Formula; Symmetry; Case; Method; Remark; Result
CHfN4Zr4; I4mm; O(N) (site 2 of 4), 1 in 20; PBEsol; -; density of states within about 0.4 eV of the Fermi level 0.280 states/eV per atom
V5Al; Cmmm; -; vdW-DF2; -; density of states within about 0.4 eV of the Fermi level 1.232 states/eV per atom
ordered CdPbP0.5As1.5; C2; -; r2SCAN; -; "density 6.352 g/cm³; mean distance to the nearest neighbour 2.622 Å; lattice constant a 13.72 Å; lattice constant b 6.188 Å; lattice constant c 6.149 Å; β of the conventional cell 116.3 °"
Ca2O3V; Immm; Va(V)^0, 36-atom cell, from the pure elements; r2SCAN+D3(BJ); doubtful: it includes the strain energy of another functional's geometry; defect formation energy 1.1 eV
ZnB2CrO6; R-3; neutral O interstitial, 40-atom cell; HSE06; -; "density of states within about 0.4 eV of the Fermi level 0.000 states/eV per atom; net spin moment of the cell 8 μB; largest spin moment on one atom 1.847 μB"
TiPt5P; P4/mmm; -; SCAN+rVV10; -; density of states within about 0.4 eV of the Fermi level 0.556 states/eV per atom
ordered LiBr0.5I0.5 (110); I-42d; 10.7 Å film; r2SCAN; -; electron affinity 1.7 eV
I2S2Zr; -; Se(I) in a sheet, 1 in 12; HSE12; -; "calculated widest gap near the Fermi level 1.720 eV; calculated gap between filled and empty levels 1.720 eV; net spin moment of the cell 1 μB; largest spin moment on one atom 0.491 μB"
CaIrLa2; R-3m; -; PBEsol; -; "elastic constant C13 12.29 GPa; elastic constant C33 26.79 GPa; elastic constant C44 8.29 GPa; Poisson's ratio (Hill average) 0.295; longitudinal speed of sound in a polycrystal 2.530 km/s; transverse speed of sound in a polycrystal 1.364 km/s"
K2MgC2O6; R-3m; B substituting for C, 1 in 8; GW (G0W0 from HSE06); -; calculated widest gap near the Fermi level 4.811 eV
P4RuSi4; P1; -; r2SCAN; -; "lattice constant a 4.952 Å; lattice constant b 5.653 Å; lattice constant c 6.179 Å"
Pt3Se4; R-3m; C(i)^0, 28-atom cell, Se-rich; PET-OMat-S (machine-learned potential); doubtful: it includes the strain energy of another functional's geometry; defect formation energy 4.1 eV
MgMo4Ir5; P4/mmm; neutral Mg vacancy, 40-atom cell, from the pure elements; r2SCAN+SOC; doubtful: it includes the strain energy of another functional's geometry; defect formation energy 2.7 eV
ordered In0.5Al0.5S (010); Ima2; 13.5 Å film; LDA; -; calculated band gap 1.2 eV
PtSc6Se2 (10-10); P-62m; 6.5 Å film; r2SCAN; -; surface energy 0.7 J/m2
BaSrScTiO6; F-43m; -; MACE-MPA-0 (machine-learned potential); -; bulk modulus 143 GPa
CaGa2AsPO7; R3; -; r2SCAN+rVV10; doubtful: it includes the strain energy of another functional's geometry; energy of formation -2.1 eV/atom
CuPd4Sn (010); C2/m; 8.6 Å film; SOGGA; -; work function 4.5 eV
TiNb7; I4/mmm; (100) surface, 9.2 Å film; PBEsol; -; surface energy 2.2 J/m2
AgCl6Cs2Ga (110); Fm-3m; 10.8 Å film; HSE06; -; electron affinity 4.3 eV
Ga2MoNb2 (101); P4/mbm; 9.3 Å film; r2SCAN; -; surface energy 2.5 J/m2
ordered K0.5Na0.5RuO3; C2/c; -; PBEsol; not the ground state; volume 19 Å³/atom
B2 VRu; Pm-3m; (110) surface, 12.6 Å film; HSE06; -; density of states within about 0.2 eV of the Fermi level 0.929 states/eV per atom
AsNi5Zn2 (100); I4/mmm; 7.2 Å film; r2SCAN; doubtful; density of states within about 0.2 eV of the Fermi level 0.823 states/eV per atom